Calculated properties

r2SCAN gives $\mathrm{Cu_{Al}}$ in AlSb (aluminium antimonide) in F-43m (q = -2) a Cu–Sb distance to the 4 nearest Sb neighbors of 2.54 Å and a Cu–Sb stretching force constant for the 4 nearest Sb neighbors of 3.8 eV/Å².